gas-phase fragmentation of the VCl₃(NCO)⁻ anion to Cl⁻ and neutral VCl₂(NCO) | ωB97M-V//ωB97X-D3(BJ) (remark: not checked against measurements; far from the other functionals) | ΔE of dissociation at 0 K 3.60 eV
perovskite-type CaTiO₃ in which magnesium replaces 1 of the titanium atoms and lanthanum replaces 2 of the calcium atoms in 8 formula units, relaxed to zero stress, lowest-energy configuration sampled, SG P1 | r2SCAN+rVV10 (remark: not checked against measurements) | oxygen character of the valence-band-edge states 0.94 | proportion of the conduction band edge derived from titanium states 0.94